Simulation summary

Crystal, Case, Theory, Remark, Theoretical widest gap in the density of states around E_F [eV], Theoretical energy gap between occupied and unoccupied states [eV]
indium vanadate-V, "Se_V center, 1 in 4", r2SCAN+D3(BJ)-ATM, doubtful: the cell isn't fully relaxed, 2.143, 0.000